{"formula": "IBr", "sg": "Cmcm, orthorhombic", "xc": "diffusion Monte Carlo on cohesion (with LDA's fixed nodes)", "DMC atomization energy per atom [eV per atom]": 1.33}
{"formula": "anti-Ruddlesden-Popper Ca4Sb2O", "xc": "diffusion Monte Carlo on cohesion (with LDA's fixed nodes)", "DMC atomization energy per atom [eV per atom]": 3.98}
{"formula": "Sc2SeS2", "sg": "Immm, orthorhombic", "xc": "diffusion Monte Carlo on cohesion (with LDA's fixed nodes)", "DMC atomization energy per atom [eV per atom]": 5.24}
{"formula": "ClO2F", "sg": "Cm, monoclinic", "xc": "diffusion Monte Carlo on cohesion (with LDA's fixed nodes)", "DMC atomization energy per atom [eV per atom]": 1.91}
{"formula": "KMgAs", "sg": "P4/nmm, tetragonal", "xc": "diffusion Monte Carlo on cohesion (with LDA's fixed nodes)", "DMC atomization energy per atom [eV per atom]": 2.61}
{"formula": "SbSeI", "sg": "Pnma", "xc": "diffusion Monte Carlo on cohesion (with LDA's fixed nodes)", "DMC atomization energy per atom [eV per atom]": 2.52}
{"formula": "Be4P2Se", "sg": "I-4m2, tetragonal", "xc": "diffusion Monte Carlo on cohesion (with LDA's fixed nodes)", "DMC atomization energy per atom [eV per atom]": 3.76}
{"formula": "MgBe4CN2", "sg": "R-3m, rhombohedral", "xc": "diffusion Monte Carlo on cohesion (with LDA's fixed nodes)", "DMC atomization energy per atom [eV per atom]": 4.86}
{"formula": "SrBrCl", "sg": "Pnma, orthorhombic", "xc": "diffusion Monte Carlo on cohesion (with LDA's fixed nodes)", "DMC atomization energy per atom [eV per atom]": 4.04}
{"formula": "Li2BeTeBr2", "sg": "R3m, rhombohedral", "xc": "diffusion Monte Carlo on cohesion (with LDA's fixed nodes)", "DMC atomization energy per atom [eV per atom]": 3.29}
{"formula": "NbOCl2", "sg": "C2, monoclinic", "xc": "diffusion Monte Carlo on cohesion (with LDA's fixed nodes)", "DMC atomization energy per atom [eV per atom]": 5.14}
{"formula": "CsKBe2O3", "sg": "C2/m, monoclinic", "xc": "diffusion Monte Carlo on cohesion (with LDA's fixed nodes)", "DMC atomization energy per atom [eV per atom]": 4.70}